r²SCAN+rVV10 predicts that beryllium and hafnium co-doped zinc blende GaN, 25 at.% Be and 25 at.% Hf on the cation sublattice (relaxed lattice parameters and positions (zero stress), one Ga<sub>24</sub>Be<sub>12</sub>Hf<sub>12</sub>N<sub>48</sub> SQS, no configurational averaging) has an effective coordination number of Ga of 4.0, an average bond distance of Ga to its bonded neighbors of 1.953 Å, an effective coordination number of Hf of 4.0, an average bond distance of Hf to its bonded neighbors of 2.035 Å, an effective coordination number of Be of 3.8 and an average bond distance of Be to its bonded neighbors of 1.810 Å.